[r2SCAN+rVV10] a-HfO2 (6.7 OH/nm²), band of the rock of CH3 bonded to Si (the 3rd highest in wavenumber of 3 such; one mode per cell) at the reacting site after the step O-H* + SiMe3(NMe2) → O-SiMe3* + HNMe2, 1.2 nm² surface cell (remark: not checked against measurements; one small patch, and a learned potential made the glass; the product may have lower forms): IR intensity per cell from the dynamic dipole normal to the surface = 0.0 km/mol
[HSE] Si, tin-platinum pair (Sn(Si)–Pt(Si)), charge +1, spin 1/2, about Cs symmetry, nucleus: Si with 4 Si at 2.34 to 2.36 Å, 6.14 Å from the atom with the most spin, mean of 2 alike (remark: the isotropic part lacks core polarization): Fermi-contact hyperfine coupling a for silicon-29 = -19.9 MHz, ²⁹Si dipolar hyperfine coupling T (A∥ = a_iso + 2T) = -5.25 MHz
[GGA-PBEsol] cubic Rh in Fm-3m, ledge along [1-12] on the (110)-oriented surface, average over 11-fold coordinated Rh atoms (neighbors within 3.20 Å) on the stepped (13 11 -1) surface with 13.1 Å wide terraces and unreconstructed single-layer steps: outward relaxation perpendicular to the vicinal surface relative to the bulk-terminated position = 0.03 angstrom, average change from bulk in the lengths of bonds to neighboring atoms = -0.5 %, centre of the occupied d band (εd − EF) = -3.01 eV
[r2SCAN+rVV10] organosilicate glass (SiCOH) with CH2 as a quarter of its bridges (modelled as Si32C16O48H32), reaction Si-C + H2S → Si-SH + H-C of one molecule with one Si-C bond, at one 1.85 Å bond picked as typical, with the attacked Si bonded to 2 O and 2 C, and the leaving C to 2 H and 2 Si at angles of 110°, 110° and 111° to the bond, in the product (remark: the glass is a bond-switching model): Si–C distance for the scissile bond (attacked to departing atom) = 3.64 angstrom, Si(attacked)–S(molecule) distance = 2.12 angstrom, distance of the transferred hydrogen atom from the molecule's sulfur atom = 2.58 angstrom, distance between the leaving-group carbon and the transferring hydrogen = 1.08 angstrom
[TASK] a Ga vacancy near the interface of SiO2 on the polar faces of GaN, 5.9 Å into the GaN from interface 1, the Ga face, (0001), of GaN against SiO2, at a site bonded to 4 N (remark: one site in one model; one charge is only metastable; the defect moves or rebonds away from this site; the same calculation in HSE06 missed its lab check): trap energy ET − EV for the +2/0 transition, with respect to the GaN valence band = -0.15 eV
[r2SCAN+rVV10] perovskite BaTiO3 with 1 Ca for Ti and 1 O vacancy in 8 formula units, lowest arrangement found, stress-free, space group P1 (remark: not checked against measurements; functionals give different space groups): maximum Ba displacement from the ideal position = 0.22 angstrom
[HSE06 on r2SCAN+rVV10 geometries] polar orthorhombic (Pca21) Hf0.5Zr0.5O2 with N on 3.12% of the anion sites and compensating vacancies on 1.56% of the O sites, (111) film at 0% biaxial strain, one quasi-random Hf16Zr16O61N2 cell, uniform polarization reversal through the tetragonal structure (remark: not checked against measurements): ferroelectric switching barrier = 49.8 meV per formula unit
[harmonic transition-state theory on optB88-vdW//rev-vdW-DF2] decomposition of SiHCl3* to SiHCl2* + Cl* over Ni/Si-terminated NiSi(111) in the presence of coadsorbed PF3 (2.6 nm⁻²), supercell area of 1.16 nm² (remark: the same calculation in rev-vdW-DF2 missed its lab check on clean surfaces' barriers; the layer rearranges into a higher form than its reference, and a lower one may exist; the saddle is mainly another motion than the bond's breaking): log10(kf/s⁻¹) at 200 °C = 4.2, log10(kf/s⁻¹) at 300 °C = 5.5, log10(kf/s⁻¹) at 400 °C = 6.5, log10 of the reverse rate constant in s⁻¹ at 300 °C, per site at unit coverages = -5.4, decadic logarithm of the reactive sticking coefficient at 300 °C in the absence of blocking by the layer = -6.4
[r2SCAN+rVV10] AlN with 8.33% cation-site Y doping in the layered-hexagonal (h-BN-type) phase, layers held planar, +1% biaxial strain relative to the wurtzite phase's (0001) plane, one Al44Y4N48 SQS cell (remark: not checked against measurements): energy referenced to the wurtzite film = 336.8 meV per formula unit
[PBEsol ΔSCF on r2SCAN+rVV10 geometries] bare diamond(100), with symmetric dimers (2×1), O atom (in OH; bonded to H, and to C of the surface) of reacted H2O (split into OH (on C) and H (on C)), coverage = 0.99/nm2 (remark: not checked against measurements; other products may be lower): oxygen 1s core-electron binding energy shift (ΔCEBE) from O bonded to 2 H in gaseous H2O = -1.78 eV
[transition-state theory on PBEsol with r2SCAN+rVV10's prefactor] a single Al adatom on monolayer 1T-ZrS2 (remark: the same calculation in r2SCAN+rVV10 missed its lab check on barriers): hopping rate per path in the easiest direction at 25 °C = 3.4e+07 s⁻¹, hopping rate per path in the easiest direction at 100 °C = 3.5e+08 s⁻¹, hopping rate per path in the easiest direction at 250 °C = 5.1e+09 s⁻¹, hopping rate per path in the easiest direction at 400 °C = 2.2e+10 s⁻¹
[rev-vdW-DF2 with HSE06 band edges] inverse spinel Zn2SnO4 in P4122, platinum-on-tin substitution, using elemental reference phases for the atomic chemical potentials (remark: not checked against measurements): defect formation enthalpy with the Fermi energy at midgap = 3.22 eV, favored charge state for the Fermi level at the gap center = 0.00 e
[binary-encounter-Bethe (BEB) theory on Hartree-Fock orbitals with an ωB97M-V threshold] gaseous La(vinyl)3, name: trivinyllanthanum (remark: not checked against measurements): maximum total electron ionization cross section σ_max = 20.5 Å², electron energy at the peak of the ionisation cross section = 69 eV
[optB88-vdW//rev-vdW-DF2] decomposition of surface-bound CH2CNHCH2 to surface-bound CH2CNHCH and hydrogen adatom on Ni(111) (remark: not checked against measurements): surface reaction energy ΔE, each adsorbate in its own cell = 0.00 eV
[r²SCAN] hexagonal GaN in P63mc, Na substituting for Ga at an a-type threading edge dislocation (TED), Burgers vector 1/3⟨11-20⟩, line along [0001], glide plane (1-100), core structure: 5/7 ring, one defect per 10.4 Å of line (remark: this method missed its lab check in Si): binding energy of the defect to the dislocation, positive for attraction, Fermi level 51% of the way from VBM to CBM, charge state +1 at the core vs -2 in the bulk = 2.17 eV, segregation energy to the dislocation for charge state +1, sign chosen so that positive means attraction = 4.36 eV, segregation energy to the dislocation for charge state 0, sign chosen so that positive means attraction = 3.23 eV, segregation energy to the dislocation for charge state -2, sign chosen so that positive means attraction = 1.80 eV
[HSE] cubic In3AlAs4 in P-43m, beryllium-on-indium substitution, ordered alloy (remark: not checked against measurements): highest stable charge state = 0.00 e, lowest thermodynamically stable charge state = -1 e
[HSE] cubic Y2O3 in Ia-3, F on O's site next to Hf on Y's site, charge -1, spin 1/2, on the Y site with 6 O at a mean 2.28 Å, about C1 symmetry, nucleus: Y with 6 O at 2.23 to 2.36 Å, 3.76 Å from the atom with the most spin: Voronoi atomic spin population ρ = 0.117 electrons, local s-channel spin population (PAW-sphere projection) = 0.004 electrons, p contribution to the site's PAW-sphere spin magnetisation = 0.018 electrons, d contribution to the site's PAW-sphere spin magnetisation = 0.054 electrons, f-orbital spin population in the atom's PAW sphere = 0.004 electrons
[HSE06 (partly with r2SCAN force constants) + T-matrix and Boltzmann transport] β-Ga2O3 in C2/m, Fe on Ga's site, octahedral Ga site, charge +1, 2 unpaired electrons, no free-carrier scattering, 1e20 defects/cm³, axes b < c < a (remark: the same calculation in r2SCAN missed its lab check on dopants that give free carriers; the defect's scattering is probably a little low; leaves out scattering by the defect's spin or reorientation; the change in the bonds probably reaches beyond the atoms calculated): a-axis phonon thermal conductivity at 300 K = 11.8 W/mK, lattice contribution to the thermal conductivity along [010] at 300 K = 18.8 W/mK, lattice thermal conductivity κL along c* at 300 K = 15.8 W/mK
[r²SCAN] GaAl7N8 in Cm, Ag on Al's site, an ordered alloy, on the 2a site with 4 N neighbours at a mean 1.90 Å (remark: the spin is unsure): Ag local moment for q = -1 (PAW sphere) = 0.28 μB
[r²SCAN] cubic AuAl2 in Fm-3m, free-standing (110) slab, 0.85 nm thick,, number of atomic layers N = 4 (remark: this method missed its lab check on elements' work functions): Φ = 4.63 eV
[PBEsol on HSE06 geometries] a-Al2O3/a-InGaZnO4 stack, Cu on Ga's site with added H (charge 0; spin moment 1 μB; 1.5 Å into the amorphous InGaZnO4 from the interface; nearest its centre are Zn at 1.4 Å, O at 1.5 Å and O at 2.0 Å) in a stack (remark: atoms' shifts narrowly missed their lab check; one small model of the interface; includes a wider rearrangement of the stack): initial-state O 1s BE with the defect minus that without it, for one atom 4.0 Å from the defect center = 0.22 eV, initial-state O 1s BE with the defect minus that without it, for one atom 4.3 Å from the defect center = -0.11 eV, initial-state O 1s BE with the defect minus that without it, for one atom 4.6 Å from the defect center = 0.23 eV, initial-state Ga 2p BE with the defect minus that without it, for one atom 4.8 Å from the defect center = 0.42 eV
[r2SCAN+rVV10] clean m-ZrO2(-111), C atom (in C2H6N; bonded to 3 H and N; C-N 1.43 Å) of the adsorbed product of the step Hf(NMe2)3* → Hf(NMe2)2* + NMe2* (earlier: Hf(NMe2)4 dissociates at its bond to NMe2), coverage = 0.75/nm2 (remark: the product may have lower forms): smallest bond length d(C–H) = 1.10 angstrom, largest bonded C–H distance = 1.12 angstrom, perpendicular height above the outermost heavy atom of the adsorbate-free substrate = 1.8 angstrom
[HSE] Ge_i near the HfO2/SiO2/Si0.75Ge0.25(001) interface (Si0.75Ge0.25 strained to Si), 0.3 Å into the Si0.75Ge0.25 from interface 4, the lower (001) face of Si0.75Ge0.25 against SiO2, bonded to 3 Ge + 2 Si at charge +2, bonded to 1 Ge + 1 H + 1 Si at charge -1 (remark: one site in one model; the defect moves or rebonds away from this site): net spin polarization N↑ − N↓ in charge state 0 = 0.00 μB, Ge–Si bond length, the shortest bond of the Ge atom, in charge state 0 = 2.296 angstrom, IAO charge of the Ge atom, charge state 0 = -0.06 e
[r²SCAN] orthorhombic PtSi in Pnma, free-standing wire, 0.95 nm across and running along [001],, 28 atoms per unit cell, composition Pt14Si14: N_broken/N_bulk for bonds no longer than 2.9 Å in the ideal cut = 28 %, fraction of atoms with CN < CN_bulk in the ideal bulk-truncated structure = 75 %
[HISS] a W vacancy near the interface of amorphous HfO2 on monolayer WS2, 3.1 Å into the monolayer WS2 from interface 2, at a site bonded to 6 S (remark: one site in one model; the carrier is trapped on other atoms nearby; the same calculation in HSE06 missed its lab check): effective U for charge state -1 = 0.62 eV, effective U for charge state -2 = 0.62 eV
[binary-encounter-Bethe (BEB) theory on G0W0 levels//ωB97X-D3(BJ)] gaseous GeH3(CF3), name: (trifluoromethyl)germane (remark: not checked against measurements): k_ion (Maxwellian electrons, kBT = 2 eV) = 6.7e-17 m³/s, k_ion (Maxwellian electrons, kBT = 3 eV) = 8.3e-16 m³/s, k_ion (Maxwellian electrons, kBT = 5 eV) = 7.4e-15 m³/s, k_ion (Maxwellian electrons, kBT = 10 eV) = 4.9e-14 m³/s
[HSE06 on r2SCAN+rVV10 geometries] wurtzite AlN with Y on 33.3% of the cation sites, (0001) film at +3% biaxial strain, one quasi-random Al32Y16N48 cell, lowest unconstrained path found for polarization reversal in 48 formula units (remark: not checked against measurements): ferroelectric switching barrier = 26.8 meV per formula unit
[r²SCAN] Re-doped ZnO (P63mc, 2.78% of Zn sites substituted, 1.2×10²¹ cm⁻³), neutral dopants repeated periodically, r2SCAN lattice constants of the undoped host, site symmetry 1, SOC neglected (remark: not checked against measurements; another form is close in energy, and other methods may prefer it): supercell magnetic moment per dopant atom = 3 μB, local magnetization on Re = 2.27 μB, magnetic moment μNN on the neighbors of Re = 0.31 μB
[r²SCAN] amorphous indium zinc oxide with an atomic In:Zn ratio of 5:1, In atom (bonded to 5 O at 2.06 to 2.23 Å), pristine structure from quench run 3 (remark: such values missed their lab check, which had only other elements; a learned potential made the glass): QCC C_Q for In-115 = 289 MHz, EFG asymmetry parameter η = 0.55
[LDA] wz-ZnO with Ga and compensating vacancies on 12.5% and 6.25% of the cation lattice sites, respectively, unstressed, disorder represented by a single Zn39Ga6O48 quasirandom cell (remark: the same calculation in r2SCAN+rVV10 missed its lab check): optical dielectric constant normal to the c-axis = 4.65, εzz^∞ (z ∥ c) = 4.72
[HSE] wurtzite ZnO in P63mc, vacancy of Zn next to interstitial H, net spin 1 μB at charge 0 and 0 μB at charge -1 (remark: such energies were too low in their lab check): Eem for electron capture at q = 0 (vertical, if radiative) = 1.01 eV, E_abs for hole photoemission to the valence band from q = 0 (vertical) = 1.53 eV
[RPBE//rev-vdW-DF2] reaction Si2H6* → 2 SiH3* on Ir(111) precovered with 2.5 Me-amd per nm², 1.61 nm² cell, Me-amd: N,N'-dimethylacetamidinate (remark: not checked against measurements; it may split as it lands; a bond is so stretched that an adsorbate may be little more than its pieces): surface reaction energy ΔE, each adsorbate in its own cell = -3.05 eV